First-principles data

| compound | space group | functional | net magnetic moment μ [μB per atom] | observed |
|---|---|---|---|---|
| Ni3Pt | Imm2 | r2SCAN meta-GGA | 0.67 | Ni0.75Pt0.25 (alloy): saturation moment per atom = 0.44 μB |
| CrGa₃Mn₆ | P2₁/m | r2SCAN meta-GGA | 1.12 | - |
| FeNi₆V | P4/mmm | r2SCAN meta-GGA | 0.00 | - |
| Cs2LiMnCl6 | C2/m | r2SCAN+U+rVV10 | 0.40 | - |
| AgCo₂F₈Ni | Cmmm | r2SCAN+U | 0.00 | - |
| Br₆PuRb₃ | P2₁/c | r2SCAN+U | 0.50 | - |
| FeNb3Se6 | P6322 | r2SCAN meta-GGA | 0.00 | - |
| Ni17Ge4Se4 | P4mm | r2SCAN+rVV10 | 0.01 | - |
| Se₃Ti₂ | C2/c | r2SCAN meta-GGA | 0.00 | - |
| F₆HIr | C2/m | r2SCAN+rVV10 | 0.00 | - |
| ClH₂O₂Pu | P2₁/m | r2SCAN+U | 0.00 | - |
| Ir₆NpU | P4/mmm | r2SCAN meta-GGA | 0.00 | - |